Calculations on [Co(C2H2N3)(H2O)5]+ in water (octahedral, quartet, ligand bound by 1 ring N; ligand, in any protonation state: 1,2,4-triazole) with ωB97M-V/SMD//B3LYP-D4 with 12 explicit outer waters yield a total intrinsic atomic orbital (IAO) charge on the outer waters of 0.19 e. Calculations on [Sb(HO2)(OH)5]− in water (octahedral, singlet, ligand bound by 1 O, protonated at O; ligand, in any protonation state: peroxide) with ωB97M-V/SMD//B3LYP-D4 with 12 explicit outer waters yield a total intrinsic atomic orbital (IAO) charge on the outer waters of -0.20 e. Calculations on aqueous [Ce(C4H4O6)(H2O)6]⁺ (dodecahedral, doublet, ligand bound by 2 carboxyl O, protonated at alcohol O ×2; ligand, in any protonation state: L-tartrate) with ωB97M-V/SMD//B3LYP-D4 with 12 explicit outer waters yield a total intrinsic atomic orbital (IAO) charge on the outer waters of 0.18 e. Calculations on the aqueous [WO(O2)2(OH)2]²⁻ ion (pentagonal bipyramidal, singlet, ligand bound by 4 O; ligand, in any protonation state: peroxide) with ωB97M-V/SMD//B3LYP-D4 with 12 explicit outer waters yield a total intrinsic atomic orbital (IAO) charge on the outer waters of -0.53 e. With ωB97M-V/SMD//B3LYP-D4 with 12 explicit outer waters, we obtain for aqueous [Ce(NH3)(OH)(H2O)7]³⁺ (capped square antiprismatic, singlet) a total intrinsic atomic orbital (IAO) charge on the outer waters of 0.80 e. With ωB97M-V/SMD//B3LYP-D4 with 12 explicit outer waters, we obtain for [Ce(NH3)(H2O)8]4+ (solvent: water) (tricapped trigonal prismatic, singlet) a total intrinsic atomic orbital (IAO) charge on the outer waters of 1.05 e. With ωB97M-V/SMD//B3LYP-D4 with 12 explicit outer waters, we obtain for the aqueous [TeOF5(OH)]²⁻ ion (pentagonal bipyramid, spin multiplicity 1) a total intrinsic atomic orbital (IAO) charge on the outer waters of -0.30 e. Calculations on [Ce(C6H4O2)(OH)(H2O)4] in water (pentagonal bipyramidal, doublet, ligand bound by 2 phenolic O; ligand, in any protonation state: catecholate) with ωB97M-V/SMD//B3LYP-D4 with 12 explicit outer waters yield a total intrinsic atomic orbital (IAO) charge on the outer waters of -0.19 e. With ωB97M-V/SMD//B3LYP-D4 with 12 explicit outer waters, we obtain for [VO(C2HO4)(OH)(H2O)2]+ in water (octahedral, singlet, ligand bound by 2 carboxyl O, protonated at carboxyl O; ligand, in any protonation state: oxalate) (remark: a species often fell apart among outer waters) a total intrinsic atomic orbital (IAO) charge on the outer waters of 0.64 e. With ωB97M-V/SMD//B3LYP-D4 with 12 explicit outer waters, we obtain for aqueous [CrCl(OH)(H2O)4]⁺ (octahedral, quartet) a total intrinsic atomic orbital (IAO) charge on the outer waters of 0.36 e. Calculations on [Al(C2O4)(H2O)4]+ in water (octahedral, singlet, ligand bound by 2 carboxyl O; ligand, in any protonation state: oxalate) with ωB97M-V/SMD//B3LYP-D4 with 12 explicit outer waters yield a total intrinsic atomic orbital (IAO) charge on the outer waters of 0.57 e. Calculations on the aqueous [Si(C6H5O7)(OH)3]²⁻ ion (trigonal bipyramidal, singlet, ligand bound by 1 alcohol O and 1 carboxyl O, protonated at carboxyl O; ligand, in any protonation state: citrate) with ωB97M-V/SMD//B3LYP-D4 with 12 explicit outer waters yield a total intrinsic atomic orbital (IAO) charge on the outer waters of -0.38 e.